Compound	Space group	Functional	Theoretical lowest direct bandgap [eV]
ScB<sub>2</sub>N<sub>3</sub>	Amm2, #38	HLE16	1.389